DFT results

crystal  space group  case  theory  remark  formation energy E_f [eV]
Y5Ir4In  P4/mmm  neutral Y vacancy (4-fold site), 40-atom cell, from the pure elements  PBEsol  -  3.26
hexagonal LaPt2Al3  P6/mmm  neutral lanthanum monovacancy, 36-atom cell, from the pure elements  MACE-MPA-0 (machine-learned potential)  -  3.91
tetragonal Nb6NiCu  I4/mmm  neutral nickel monovacancy, 32-atom cell, from the pure elements  PBEsol  -  2.23
tetragonal BaTi4O6  P4/mmm  neutral oxygen monovacancy (4-fold site), 33-atom cell, from the pure elements  r²SCAN+D3(BJ)-ATM  -  7.11
triclinic Ba5As2  P-1  neutral barium monovacancy (3-fold site), 28-atom cell, As-rich  LDA  doubtful: it includes the strain energy of another functional's geometry  0.59
tetragonal Ti3TaRu2  P4/mmm  neutral tantalum on the ruthenium site, 24-atom cell, from the pure elements  PBEsol  -  2.23
Sc6RhTe2  P31m  neutral Rh-on-Sc antisite (14-fold site), 27-atom cell, from the pure elements  PBEsol  -  0.22
monoclinic GeGa4Se7  Pc  neutral gallium monovacancy (site 1 of 4), 48-atom cell, from the pure elements  PBEsol  doubtful  2.88